According to DFT-r2SCAN, Mg2HfSiO6 in R3 (remark: doubtful) has a hole mass (harmonic mean over directions) of 3.056 m_e. At the DFT-PBE level, Ti2SnO6 in C222, No. 21 (remark: doubtful) shows a hole mass (harmonic mean over directions) of 2.664 m_e. According to mBJ, InGa3Al2N6 in Cm, No. 8 (-1% isotropic strain within the (001) plane) (remark: doubtful) has a hole mass (harmonic mean over directions) of 0.830 m_e. At the DFT-PBE level, LaNbO4 in P-4m2, No. 115 (remark: doubtful) shows a hole mass (harmonic mean over directions) of 6.157 m_e. At the DFT-PBEsol level, MgHfTiO5 in Amm2, No. 38 (under uniaxial strain of -3.6% in the [001] direction, other dimensions fixed) shows a hole mass (harmonic mean over directions) of 3.040 m_e and a uniaxial stress, positive in tension of -10.45 GPa. According to DFT-r2SCAN, Na6AsPO8 in P23, No. 195 (at 7.5 GPa) (remark: doubtful) has a hole mass (harmonic mean over directions) of 4.091 m_e. According to rev-vdW-DF2, W4SeTe7 in P3m1 has a hole mass (harmonic mean over directions) of 1.345 m_e. At the LAK level, Pb3Zr2O7 in I4/mmm, No. 139 shows a hole mass (harmonic mean over directions) of 0.593 m_e.